Simulation summary

a single Mo adatom on Ta(110) under 3% of biaxial compression | PBEsol (remark: not checked against measurements) | minimum activation energy for surface diffusion by hopping: 0.582 eV
a single Mo adatom on Cu(100) with Mg in a quarter of its top layer | PBEsol (remark: not checked against measurements; the adatom is metastable, as it's lower once it enters or rearranges the surface; the added element's arrangement is assumed) | minimum activation energy for surface diffusion by hopping: 0.679 eV | energy barrier for the exchange mechanism with a surface atom: 0.701 eV
single Cu adatom on a single pseudomorphic layer of Au on Ru(0001) | r²SCAN+rVV10 (remark: not checked against measurements; the added element's arrangement is assumed) | minimum activation energy for surface diffusion by hopping: 0.093 eV
single Ru adatom on a single pseudomorphic layer of Ag on Mo(110) | PBEsol (remark: not checked against measurements; the clean slab's structure differs between functionals; the added element's arrangement is assumed) | minimum activation energy for surface diffusion by hopping: 0.377 eV | energy barrier for the exchange mechanism with a surface atom: 0.841 eV
Co/Cu(2 ML)/Co(0001) with the overlayer pseudomorphic, single adatom | RPBE (remark: not checked against measurements; the added element's arrangement is assumed) | minimum activation energy for surface diffusion by hopping: 0.015 eV